Computed values

The reaction Ru(tmm)(CO)3 → Ru(tmm)(CO)2* + CO (Ru(tmm)(CO)3 = tricarbonyl(trimethylenemethane)ruthenium) at a full inhibitor layer of butanethiol (bound by BuSH + OH* → C4H9S* + H2O; 3.8 per nm²), less one molecule per cell, on disordered RuO$_{2}$ adlayer on Ru(0001) with surface OH coverage of 3.8 per nm² (model of native RuOx on Ru) (lateral cell area 1.57 nm², under 10 Pa of gas) was studied in transition-state theory on r2SCAN+rVV10 (remark: not checked against measurements; a spectator ligand has slipped on or left its metal; an unconfirmed saddle; one patch of a glass that a learned potential made; the reference layer relaxed to a lower form; with estimated vibrations), where its log10(A / s⁻¹) for the reaction from the adsorbed state at 250 °C equals 12.4 and its decadic logarithm of the rate coefficient in s⁻¹ for reaction out of the adsorbed state at 250 °C equals -12.1.
Within transition-state theory on r2SCAN+rVV10, the reaction Hf(NMe2)4 → Hf(NMe2)3* + NMe2* (Hf(NMe2)4 = tetrakis(dimethylamido)hafnium) at a full inhibitor layer of methanesulfonic acid (bound by MeSO3H → CH3SO3* + ½ H2; 6.1 per nm²) on clean W(110) surface (lateral cell area 1.48 nm², under 10 Pa of gas) (remark: not checked against measurements; an inhibitor lifts off the surface, over an unknown barrier; from a constrained structure, not a true saddle; includes a rearrangement of the surface; the inhibitors move aside, over an unknown barrier; with estimated vibrations) is found to have a log10(A / s⁻¹) for the reaction from the adsorbed state at 250 °C of 8.2 and a decadic logarithm of the rate coefficient in s⁻¹ for reaction out of the adsorbed state at 250 °C of -28.5.
The reaction O-H* + HfCp2Cl2 → O-Hf(C5H5)Cl2* + CpH (HfCp2Cl2 = dichlorobis(cyclopentadienyl)hafnium) on OH-terminated amorphous SiO$_{2}$ (4.1 OH nm⁻²) (lateral cell area 1.45 nm², under 10 Pa of gas) was studied in transition-state theory on r2SCAN+rVV10 (remark: this method missed its lab check on sticking probabilities; a higher saddle may lie on the way; one patch of a glass that a learned potential made; the adsorbed and transition states count from slightly different forms of the surface; the slab has a lower form; with estimated vibrations), where its log10(A / s⁻¹) for the reaction from the adsorbed state at 250 °C equals 11.3 and its decadic logarithm of the rate coefficient in s⁻¹ for reaction out of the adsorbed state at 250 °C equals -0.8.
The reaction MoCl5 → MoCl4* + Cl* at a full inhibitor layer of butylphosphonic acid (bound by BuPO3H2 → PC4H10O3* + ½ H2; 5.7 per nm²) on clean Ru(0001) surface (lateral cell area 1.57 nm², under 10 Pa of gas) was studied in transition-state theory on r2SCAN+rVV10 (remark: not checked against measurements; each molecule is taken to wait as the bound ion; from a constrained structure, not a true saddle; the adsorbed precursor is ionized, so this holds only at about one per cell; the inhibitors move aside, over an unknown barrier; the reference layer relaxed to a lower form; with estimated vibrations), where its log10(A / s⁻¹) for the reaction from the adsorbed state at 400 °C equals 11.4 and its decadic logarithm of the rate coefficient in s⁻¹ for reaction out of the adsorbed state at 400 °C equals -30.3.
The reaction Hf(NEtMe)4 → Hf(NEtMe)3* + NEtMe* (Hf(NEtMe)4 = tetrakis(ethylmethylamido)hafnium) at a full inhibitor layer of acetic acid (bound by AcOH → C2H3O2* + ½ H2; 6.7 per nm²), less one molecule per cell, on clean Cu(111) surface (lateral cell area 1.48 nm², under 10 Pa of gas) was studied in transition-state theory on r2SCAN+rVV10 (remark: not checked against measurements; the inhibitors move aside, over an unknown barrier; with estimated vibrations), where its log10(A / s⁻¹) for the reaction from the adsorbed state at 250 °C equals 10.9 and its decadic logarithm of the rate coefficient in s⁻¹ for reaction out of the adsorbed state at 250 °C equals -1.3.
Within transition-state theory on r2SCAN+rVV10, the reaction Mo(cht)(CO)3 → Mo(cht)(CO)2* + CO (Mo(cht)(CO)3 = tricarbonyl(cycloheptatriene)molybdenum) at a full inhibitor layer of bis(dimethylamino)dimethylsilane (bound by SiMe2(NMe2)2 + H* → SiC4H12N* + C2H7N; 1.8 per nm²) on OH-terminated amorphous Al$_{2}$O$_{3}$ (7.2 OH nm⁻²) (lateral cell area 1.11 nm², under 10 Pa of gas) (remark: not checked against measurements; from a constrained structure, not a true saddle; one patch of a glass that a learned potential made; the constraint may raise the top; the slab has a lower form; with estimated vibrations) is found to have a log10(A / s⁻¹) for the reaction from the adsorbed state at 250 °C of 11.8 and a decadic logarithm of the rate coefficient in s⁻¹ for reaction out of the adsorbed state at 250 °C of -10.7.
Within transition-state theory on r2SCAN+rVV10, the reaction N-H* + MoCp2H2 → N-MoH(C5H5)2* + H2 (MoCp2H2 = bis(cyclopentadienyl)dihydridomolybdenum) at a full inhibitor layer of acetylacetone (enol) (bound by Hacac + NH2* → C5H7O2* + NH3; 3.4 per nm²) on amorphous Si3N4 with 4.3 NH2 and 4.3 NH per nm² (1.16 nm² cell, gas at 10 Pa) (remark: not checked against measurements; from a constrained structure, not a true saddle; its edge-sharing tetrahedra may be unusually reactive; its electronic state is in doubt; one patch of a glass that a learned potential made; the slab has a lower form; with estimated vibrations) is found to have a log10(A / s⁻¹) for the reaction from the adsorbed state at 250 °C of 11.5 and a decadic logarithm of the rate coefficient in s⁻¹ for reaction out of the adsorbed state at 250 °C of -50.1.
Within transition-state theory on r2SCAN+rVV10, the reaction O-[C6H11]* + MoO2Cl2 → O-MoO2Cl* + [C6H11]Cl at a full inhibitor layer of 3-hexyne (bound by hexyne + H* → C6H11*; 2.7 per nm²), less one molecule per cell, on amorphous MoO3 with 4.1 OH per nm² (a model of molybdenum's native oxide) (1.46 nm² cell, gas at 10 Pa) (remark: not checked against measurements; an unconfirmed saddle; one patch of a glass that a learned potential made; with estimated vibrations) is found to have a log10(A / s⁻¹) for the reaction from the adsorbed state at 400 °C of 13.2 and a decadic logarithm of the rate coefficient in s⁻¹ for reaction out of the adsorbed state at 400 °C of -2.3.
The reaction Hacac → acac* + H* (by O-H scission; Hacac = acetylacetone (enol)) on OH-terminated amorphous HfO$_{2}$ (6.7 OH nm⁻²) (lateral cell area 1.19 nm², under 10 Pa of gas) was studied in transition-state theory on r2SCAN+rVV10 (remark: this method missed its lab check on sticking probabilities; one patch of a glass that a learned potential made; with estimated vibrations), where its log10(A / s⁻¹) for the reaction from the adsorbed state at 250 °C equals 12.8 and its decadic logarithm of the rate coefficient in s⁻¹ for reaction out of the adsorbed state at 250 °C equals 11.0.
The reaction SiMe3(NMe2) → C5H14NSi* + H* (by C-H scission; SiMe3(NMe2) = (dimethylamino)trimethylsilane) on pristine TiC(100) (lateral cell area 1.21 nm², under 10 Pa of gas) was studied in transition-state theory on r2SCAN+rVV10 (remark: this method missed its lab check on sticking probabilities; with estimated vibrations), where its log10(A / s⁻¹) for the reaction from the adsorbed state at 250 °C equals 10.8 and its decadic logarithm of the rate coefficient in s⁻¹ for reaction out of the adsorbed state at 250 °C equals 1.0.
The reaction Hf(NMe2)4 → Hf(NMe2)3* + NMe2* (Hf(NMe2)4 = tetrakis(dimethylamido)hafnium) at a full inhibitor layer of acetylacetone (enol) (bound by Hacac → C5H7O2* + ½ H2; 3.3 per nm²), less one molecule per cell, on clean Mo(110) surface (lateral cell area 1.54 nm², under 10 Pa of gas) was studied in transition-state theory on r2SCAN+rVV10 (remark: not checked against measurements; an unconfirmed saddle; with estimated vibrations), where its log10(A / s⁻¹) for the reaction from the adsorbed state at 250 °C equals 9.0 and its decadic logarithm of the rate coefficient in s⁻¹ for reaction out of the adsorbed state at 250 °C equals -1.5.
The reaction Ru(dmbd)(CO)3 → C9H9O3Ru* + H* (by C-H scission; Ru(dmbd)(CO)3 = tricarbonyl(2,3-dimethylbutadiene)ruthenium) on native oxide of tungsten, modeled as amorphous WO$_{3}$ with 4.1 OH per nm² (lateral cell area 1.46 nm², under 10 Pa of gas) was studied in transition-state theory on r2SCAN+rVV10 (remark: this method missed its lab check on sticking probabilities; one patch of a glass that a learned potential made; with estimated vibrations), where its log10(A / s⁻¹) for the reaction from the adsorbed state at 250 °C equals 12.8 and its decadic logarithm of the rate coefficient in s⁻¹ for reaction out of the adsorbed state at 250 °C equals -5.5.
The reaction CoCp2 → Co(C5H5)* + C5H5* (CoCp2 = bis(cyclopentadienyl)cobalt) at a full inhibitor layer of (dimethylamino)trimethylsilane (bound by SiMe3(NMe2) → SiC5H14N* + ½ H2; 2.0 per nm²), less one molecule per cell, on bare Co(0001) (1.47 nm² cell, gas at 10 Pa) was studied in transition-state theory on r2SCAN+rVV10 (remark: not checked against measurements; from a constrained structure, not a true saddle; the inhibitors move aside, over an unknown barrier; with estimated vibrations), where its log10(A / s⁻¹) for the reaction from the adsorbed state at 250 °C equals 11.2 and its decadic logarithm of the rate coefficient in s⁻¹ for reaction out of the adsorbed state at 250 °C equals 0.2.
The reaction [C4H12NSi]* + Ru(tmm)(CO)3 → [C4H12NSi]Ru(tmm)(CO)2* + CO (Ru(tmm)(CO)3 = tricarbonyl(trimethylenemethane)ruthenium) at a full inhibitor layer of bis(dimethylamino)dimethylsilane (bound by SiMe2(NMe2)2 + H* → SiC4H12N* + C2H7N; 1.4 per nm²) on Cu2O(100) with 5.6 bridging OH per nm² (a model of copper's native oxide) (1.43 nm² cell, gas at 10 Pa) was studied in transition-state theory on r2SCAN+rVV10 (remark: not checked against measurements; an unconfirmed saddle; with estimated vibrations), where its log10(A / s⁻¹) for the reaction from the adsorbed state at 250 °C equals 12.3 and its decadic logarithm of the rate coefficient in s⁻¹ for reaction out of the adsorbed state at 250 °C equals -8.9.
Within transition-state theory on r2SCAN+rVV10, the reaction MoOCl4 → MoOCl3* + Cl* at a full inhibitor layer of butylphosphonic acid (bound by BuPO3H2 → PC4H10O3* + ½ H2; 5.6 per nm²), less one molecule per cell, on pristine TiN(100) (lateral cell area 1.78 nm², under 10 Pa of gas) (remark: not checked against measurements; each molecule is taken to wait as the bound ion; from a constrained structure, not a true saddle; its electronic state is in doubt; the adsorbed precursor is ionized, so this holds only at about one per cell; with estimated vibrations) is found to have a log10(A / s⁻¹) for the reaction from the adsorbed state at 400 °C of 10.9 and a decadic logarithm of the rate coefficient in s⁻¹ for reaction out of the adsorbed state at 400 °C of 6.7.
Within transition-state theory on r2SCAN+rVV10, the reaction Hf(NMe2)4 → Hf(NMe2)3* + NMe2* (Hf(NMe2)4 = tetrakis(dimethylamido)hafnium) at a full inhibitor layer of aniline (bound by aniline → C6H6N* + ½ H2; 4.3 per nm²), less one molecule per cell, on pristine NiAl(110) (lateral cell area 0.92 nm², under 10 Pa of gas) (remark: not checked against measurements; a structure isn't fully relaxed; a surface atom is drawn up, over an unknown barrier; crowded by its periodic images; from a constrained structure, not a true saddle; with estimated vibrations) is found to have a log10(A / s⁻¹) for the reaction from the adsorbed state at 250 °C of 8.5 and a decadic logarithm of the rate coefficient in s⁻¹ for reaction out of the adsorbed state at 250 °C of -17.6.
The reaction [C5H7O2]* + MoO2Cl2 → Cl* + [C5H7O2]MoO2Cl* at a full inhibitor layer of acetylacetone (enol) (bound by Hacac + OH* → C5H7O2* + H2O; 2.0 per nm²), less one molecule per cell, on OH-terminated amorphous TiO$_{2}$ (4.1 OH nm⁻²) (lateral cell area 1.46 nm², under 10 Pa of gas) was studied in transition-state theory on r2SCAN+rVV10 (remark: not checked against measurements; one patch of a glass that a learned potential made; with estimated vibrations), where its log10(A / s⁻¹) for the reaction from the adsorbed state at 400 °C equals 13.2 and its decadic logarithm of the rate coefficient in s⁻¹ for reaction out of the adsorbed state at 400 °C equals 3.9.